1. rock-salt VC in No. 225, shear strain of +3.38% between the [110] and [001] directions: GFN1-xTB (tight binding) lowest optical phonon at the zone centre (negative if imaginary) 421.8 cm⁻¹
2. ordered GaP0.6Sb0.4 in No. 160, under biaxial strain of +3% in the (11-20) plane: DFT (PBEsol) lowest optical phonon at the zone centre (negative if imaginary) 38.28 cm⁻¹
3. Ni5Al in No. 65, -4.5% strain along the [001] axis, no transverse cell relaxation: MACE-MPA-0 (machine-learned potential) lowest optical phonon at the zone centre (negative if imaginary) 168.9 cm⁻¹
4. YSc2InN in No. 123: PET-OMAD-S (machine-learned potential) lowest optical phonon at the zone centre (negative if imaginary) 112.2 cm⁻¹
5. Zr2V3Mn in No. 166: HISS lowest optical phonon at the zone centre (negative if imaginary) 180.3 cm⁻¹
6. ScAlN2 in R3m: DFT (PBEsol) lowest optical phonon at the zone centre (negative if imaginary) 161.6 cm⁻¹, mean lattice thermal conductivity at 300 K 77.81 W/(m K), lattice thermal conductivity across the c axis at 300 K 91.11 W/(m K), lattice thermal conductivity along the c axis at 300 K 51.22 W/(m K), mean lattice thermal conductivity at 300 K with a single isotope of each element 77.87 W/(m K)
7. InGa3Al2P6 in No. 21: DFT (PBEsol) lowest optical phonon at the zone centre (negative if imaginary) 81.36 cm⁻¹, mean electronic relative permittivity 9.901, mean lattice thermal conductivity at 300 K 30.07 W/(m K), mean lattice thermal conductivity at 300 K with a single isotope of each element 30.47 W/(m K), long-wavelength refractive index (mean over directions) 3.147
8. HP1-SiS2 in P21/c: PET-OMAD-S+D3(BJ) (machine-learned potential) lowest optical phonon at the zone centre (negative if imaginary) 89.72 cm⁻¹
9. AgAuAl2O4 in No. 187, external pressure of 10 GPa: r2SCAN meta-GGA lowest optical phonon at the zone centre (negative if imaginary) 49.90 cm⁻¹, mean lattice thermal conductivity at 300 K 56.82 W/(m K), lattice thermal conductivity across the c axis at 300 K 65.94 W/(m K), lattice thermal conductivity along the c axis at 300 K 38.60 W/(m K), mean lattice thermal conductivity at 300 K with a single isotope of each element 57.24 W/(m K)
10. RuB2 in No. 59: PET-OMat-S (machine-learned potential) lowest optical phonon at the zone centre (negative if imaginary) 167.2 cm⁻¹
11. Al2B5N6P in No. 160, under biaxial strain of +3% in the (0001) plane, other dimensions fixed: r2SCAN meta-GGA lowest optical phonon at the zone centre (negative if imaginary) 116.7 cm⁻¹
12. CsAgBr2 in No. 166: PBEsol+D3(BJ) lowest optical phonon at the zone centre (negative if imaginary) 57.91 cm⁻¹